DFT results

Formula; Symmetry; Case; Functional; Result
4H-SiC; P63mc; S on Si's site, 4H polytype, charge 0, Cs symmetry, local vibrational mode: the 2nd highest of 4 found about its light atoms, mostly of atoms other than the defect's S, in a phonon gap; r2SCAN; "kinetic energy fraction of the mode localized on the larger contributor of the 2 C neighbors at 1.81 Å from the defect S 0.36; lesser of the fractional contributions to the mode kinetic energy from the 2 C neighbours 1.81 Å away from the S of the defect 0.30; mode kinetic energy fraction on the defect S 0.09"
HfSiO4; I41/amd; P_Si–V_Hf complex, charge -3, C2v symmetry, local vibrational mode: the highest of 2; r2SCAN; "mode kinetic energy fraction on the defect P 0.37; fraction of the mode's kinetic energy on an O atom 1.50 Å from the defect's P (larger fraction of 2 such atoms) 0.27; proportion of the vibrational mode's kinetic energy carried by an O neighbour 1.50 Å away from the P of the defect (lesser share of 2 such neighbours) 0.27; tilt of the defect P atom's oscillation direction away from the c-axis 90 deg"
GaAs; -; O_As–H_i complex, charge +2, Cs symmetry, local vibrational mode: the highest of 5, mainly a stretch of O-H; r2SCAN; "mode kinetic energy fraction on the defect H 0.94; mode kinetic energy fraction on the defect O 0.06; angle of the mode eigenvector to a ⟨110⟩ axis at the defect's hydrogen atom 17 deg"